Simulation summary

Compound & Space group & Method & Result \\
\hline
tetragonal LiBe4 & I4/m & r²SCAN & elastic shear modulus 72 GPa; E 166 GPa \\
hexagonal PrAu3In2 & P6_3/mmc & GGA-PBEsol & atomic volume 21.4 A^3/atom \\
rhombohedral HfNb5Mo4 & R-3m & r²SCAN & theoretical density 9.88 g/cm^3; cohesive energy 6.20 eV per atom; total DOS at the Fermi energy 0.644 per eV per atom \\
rhombohedral Fe12GaSi3 & R-3m & r2SCAN+DMFT at 600 K with a fixed double counting, paramagnetic, from the conductivity under 0.5 eV & plasma energy ħω_p from σ1(ω) below 0.5 eV in dynamical mean-field theory 3.48 eV \\